| Crystal | Symmetry | Method | Result |
|---|---|---|---|
| Al1 Cr4 | R-3m | DFT (r2SCAN) | bulk elastic modulus 114 GPa |
| Cr1 Mo1 O6 Ti1 | P4$_{2}$nm | r²SCANh | calculated min. direct gap 1.21 eV; D$_{calc}$ 5.17 g cm⁻³ |
| Ge1 In1 Te3(0001) slab | P-31m | r²SCAN+rVV10 | surface energy per unit area 0.1 J m⁻² |
| Pd3 S2 | R32 | DFT (r2SCAN) | bulk elastic modulus 113 GPa |